Formula & System & Functional & Remark & C 1s binding energy (referenced to the vacuum level of the adsorbate-free surface, calibrated to one measured line) [eV] \\
\hline
amorphous SiO2 with 4.1 F per nm² & C atom (bonded to 3 H and Al; one of 2 alike) of intact adsorbed AlMe2Cl, coverage 0.69 per nm² & HSE06 ΔSCF on r2SCAN+rVV10 geometries & its lab check passed, but had no case like this; one small patch, and a learned potential made the glass; the surface is metastable, as it has a lower form; at best metastable, as a reacted form is lower & 289.04 \\